Calculated properties

r2SCAN+rVV10 predicts that the antipolar Pbca phase of ZrO₂ with 6.25% of the cations replaced by Y, another 6.25% by Sc and 3.12% of the O atoms removed for charge compensation (fully relaxed Zr₂₈Y₂Sc₂O₆₂ supercell, one special quasi-random structure) has a volume per cation site of 33.97 Å³.

r2SCAN+rVV10 predicts that Pca2₁ Hf₀.₂₅Zr₀.₇₅O₂ with 3.12% Ge on the cation sites (fully relaxed Zr₂₄Hf₇GeO₆₄ supercell, one special quasi-random structure) has a volume per cation site of 33.67 Å³ and a mean polar displacement of the anions from their fluorite sites of 0.266 Å.

r2SCAN+rVV10 gives antipolar orthorhombic (Pbca) HfO2 with Sc on 6.25% of the cation sites and compensating vacancies on 1.56% of the O sites (clamped to the polar phase's (001) plane at -3% biaxial strain, in its own lowest orientation, one quasi-random Hf30Sc2O63 cell) a volume per cation site of 32.45 Å³ and a mean in-plane stress (positive if tensile) of -4.4 GPa.

r2SCAN+rVV10 predicts that wz-Ga₀.₇₅Sc₀.₂₅N with a cation-site In concentration of 8.33% (fully relaxed Ga₃₂Sc₁₂In₄N₄₈ supercell, one special quasi-random structure) has a volume per cation site of 24.63 Å³, a c/a ratio of 1.590 and a mean internal parameter u of 0.3834.

r2SCAN+rVV10 gives wurtzite AlN with 4.17% B and 4.17% Lu on the cation sublattice (fully relaxed Al₄₄B₂Lu₂N₄₈ supercell, one special quasi-random structure) a volume per cation site of 20.76 Å³, a c/a ratio of 1.599 and a mean internal parameter u of 0.3817.

r2SCAN+rVV10 gives wurtzite AlN with Gd on 8.33% of the cation sites ((0001) film at +2% biaxial strain, one quasi-random Al44Gd4N48 cell, lowest unconstrained path found for polarization reversal in 48 formula units) (remark: 4f levels left out) a volume per cation site (at the transition state) of 22.66 Å³, a c/a ratio (at the transition state) of 1.550 and a theoretical band gap (at the transition state) of 3.61 eV.

r2SCAN+rVV10 predicts that calcium-doped Hf₀.₅Zr₀.₅O₂ in the polar Pca2_1 phase, Ca on 3.12% of cation sites with compensating V_O on 1.56% of O sites ((001) film, in-plane biaxial strain +2%, a single quasi-random Zr₁₆Hf₁₅CaO₆₃ configuration) has a volume per cation site of 34.63 Å³, a mean polar displacement of the anions from their fluorite sites of 0.253 Å and a mean in-plane stress (positive if tensile) of 8.1 GPa.

r2SCAN+rVV10 gives cubic (B1) Al₀.₇₅Sc₀.₂₅N with 12.5% Mg on the cation sublattice and 4.17% compensating vacancies on the N sublattice (fully relaxed Al₃₀Sc₁₂Mg₆N₄₆ supercell, one special quasi-random structure) a volume per cation site of 18.72 Å³.